r²SCAN run on Al₂Ga₂S₂Te₃Se in P1 finished: mean separation ⟨d⟩ between tellurium and its 3 closest neighbors = 2.652 Å
r2SCAN+D3(BJ) run on InSb₃STeSe₄ in Cm finished: mean separation ⟨d⟩ between tellurium and its 3 closest neighbors = 2.914 Å, mean separation ⟨d⟩ between selenium and its 3 closest neighbors = 2.794 Å
GGA-PBEsol run on Ga₂MgTe₂Se₂ in C2 finished: mean separation ⟨d⟩ between tellurium and its 3 closest neighbors = 2.677 Å, mean separation ⟨d⟩ between selenium and its 3 closest neighbors = 2.492 Å
r2SCAN+D3(BJ) run on Al₂TeS in C2/m finished: mean separation ⟨d⟩ between tellurium and its 3 closest neighbors = 2.642 Å, mean separation ⟨d⟩ between sulfur and its 3 closest neighbors = 2.347 Å